DFT results

Q: What does PBEsol give for rhombohedral BeGeP2 (R3m)?
A: The V/N is 17.4 A^3/atom.